{"compound": "monoclinic MgAl2SnN4", "space_group": "Pc", "system": "C atom occupying a N lattice site", "method": "the study of a defect (r2SCAN+rVV10, against HSE06's band edges)", "defect formation energy at mid-gap under the most favorable growth conditions [eV]": 4.50}
{"compound": "cubic Pd6Hg2B", "space_group": "Fm-3m", "system": "(331) facet", "method": "DFT (r2SCAN)", "γ_surf [J/m^2]": 1.32}